Within r2SCAN meta-GGA, Zn diffusion along the coincidence interface of Cu(111) with Ru(0001) (matched at 13:12 surface cells, rotated by 16.1°, Ru strained by -2.7% and -2.7%) (remark: this method missed its lab check; an idealized interface) is found to have a diffusion barrier of the Zn_CuV_Cu pair along [-101] of 0.80 eV, a diffusion barrier of the Zn_CuV_Cu pair along [1-21] of 0.80 eV, a zinc interstitial or interstitialcy migration barrier in the [-101] direction of 0.41 eV and a zinc interstitial or interstitialcy migration barrier in the [1-21] direction of 0.41 eV.